r²SCAN+U+rVV10 predicts that CoW2Cl10 [Cc, monoclinic] has a C44 of 5.6 GPa, a C55 of 5.9 GPa, a C66 of 11.2 GPa, a C15 of -0.6 GPa, a C25 of 1.1 GPa and a C35 of 0.8 GPa.